DFT (PBEsol) predicts that ordered CoGa₀.₇₅Al₀.₂₅ (R-3m, no. 166) has a DOS within ~0.2 eV of EF of 0.646 states/eV per atom, a polycrystalline shear modulus in the Voigt-Reuss-Hill approximation of 87.50 GPa, an E_VRH of 229.1 GPa, a C11 of 347.8 GPa, a C12 of 140.6 GPa and a C13 of 111.4 GPa.
LDA (VWN) gives Mn₂PdNi₆ (C2/m, no. 12) a DOS within ~0.2 eV of EF of 1.548 states/eV per atom, a near-EF spin polarization of -10.54 % and a highest spin moment of any atom of 3.171 μ_B.
DFT (r2SCAN) gives Ca₆AlSnO₂ (Fm-3m, no. 225) (+1.5% biaxial strain parallel to (001)) a DOS within ~0.2 eV of EF of 0.503 states/eV per atom, a strain energy of 2.157 meV/atom and a ⟨σ∥⟩ (tension positive) of 1.067 GPa.
DFT (LDA) gives 3R-TaS2 (R3m) (+1% biaxial strain in the (0001) plane, other dimensions held) a DOS within ~0.2 eV of EF of 0.787 states/eV per atom, a mean Fermi speed of 2.767 10⁵ m/s, a strain energy of 3.268 meV/atom and a ⟨σ∥⟩ (tension positive) of 2.753 GPa.
DFT (PBEsol) predicts that TiCo₄Ni (F-43m, no. 216) has a DOS within ~0.2 eV of EF of 1.556 states/eV per atom, a near-EF spin polarization of -69.93 %, a polycrystalline shear modulus in the Voigt-Reuss-Hill approximation of 86.35 GPa, an E_VRH of 226.4 GPa, a C11 of 299.7 GPa and a C12 of 149.4 GPa.
DFT (r2SCAN) gives PtPd₇ (Cmmm, no. 65) (+3% axial strain along [001] at fixed cross-section) a DOS within ~0.2 eV of EF of 2.081 states/eV per atom, a strain energy of 9.205 meV/atom and a uniaxial normal stress (compression negative) of 6.359 GPa.
EV93 gives TaCrIr₆ (P4/mmm, no. 123) a DOS within ~0.2 eV of EF of 0.656 states/eV per atom, a near-EF spin polarization of 38.43 % and a highest spin moment of any atom of 2.012 μ_B.
DFT (r2SCAN) gives Nb₃WO₆ (R3, no. 146) a DOS within ~0.2 eV of EF of 0.656 states/eV per atom.
v2-sregTM gives Sn₂MnTe₄ (R-3m, no. 166) a DOS within ~0.2 eV of EF of 0.420 states/eV per atom, a near-EF spin polarization of 41.17 % and a highest spin moment of any atom of 3.887 μ_B.
DFT (PBEsol) predicts that Al4W5 (P-3m1) has a DOS within ~0.2 eV of EF of 0.789 states/eV per atom.
WC gives Hf₂Co₃Si₄ (P-3m1, no. 164) a DOS within ~0.2 eV of EF of 0.688 states/eV per atom.
DFT (PBEsol) predicts that MgMnSi (P4/nmm, no. 129) (uniaxial [001] strain of +1.2%) has a DOS within ~0.2 eV of EF of 0.512 states/eV per atom, a near-EF spin polarization of -4.47 %, a highest spin moment of any atom of 1.840 μ_B, a magnetocrystalline anisotropy energy (MAE, easy axis positive) of 0.079 meV/atom, a magneto-crystalline anisotropy energy (MAE) per volume (positive values favour an easy axis) of 0.828 MJ/m³ and a local orbital moment on the most magnetic species of 0.024 μ_B.
r2SCAN+rVV10 gives Mn₃Cr₃Ge₂ (R32, no. 155) a DOS within ~0.2 eV of EF of 0.997 states/eV per atom.
PBEsol+SOC gives TaPt₅ (C2/m, no. 12) a DOS within ~0.2 eV of EF of 0.646 states/eV per atom.
N12 predicts that Hf₂Zr₂Al₃ (P6/mmm, no. 191) (+2% biaxial strain parallel to (0001)) has a DOS within ~0.2 eV of EF of 0.476 states/eV per atom, a strain energy of 11.43 meV/atom and a ⟨σ∥⟩ (tension positive) of 4.903 GPa.
MS-PBEl gives LiNi₃C (Pm-3m, no. 221) a DOS within ~0.2 eV of EF of 0.664 states/eV per atom, a near-EF spin polarization of 49.34 % and a highest spin moment of any atom of 0.277 μ_B.